| Formula | Symmetry | Functional | Remark | Mixing energy relative to MgAg2GeS4 and MgAu2GeS4 in the I-4 structure [meV atom⁻¹] |
|---|---|---|---|---|
| MgAgAuGeS4 | I-4 | HSE06 | doubtful: it includes the strain energy of another functional's geometry | -1.397 |